4H-silicon carbide (P63mc), phosphorus–hydrogen complex (P_C–H_i), 4H polytype, charge +1, spin 1/2, on the hexagonal site of C, about Cs symmetry, nucleus: C with 4 Si at 1.85 to 1.89 Å, 3.69 Å from the atom with the most spin / HSE06 hybrid DFT (remark: this charge is never the stable one) / smallest-magnitude principal value of the ¹³C hyperfine tensor: 24.9 MHz / middle principal component of the carbon-13 HFC tensor (ordered by magnitude): 25.1 MHz / largest-magnitude principal component of the carbon-13 HFC tensor: 34.6 MHz / core spin-polarisation contribution to the ¹³C Fermi contact term: -2.90 MHz